## amorphous InGaZnO4, Ga atom (bonded to 4 O; 2.73 Å from the defect) at interstitial H (charge +1; as a hydroxyl; nearest metals In at 2.5 Å, In at 2.7 Å, Ga at 2.7 Å, Ga at 2.9 Å and In at 3.1 Å)
HSE06 on r2SCAN geometries results
remark: such values missed their lab check; a learned potential made the glass
quadrupole coupling C_Q of ⁷¹Ga: 9.6 MHz